Computed values

[MACE-MPA-0 (machine-learned potential)] Ta4AlW5 (space group P4/mmm): atomic volume = 16.7 A^3/atom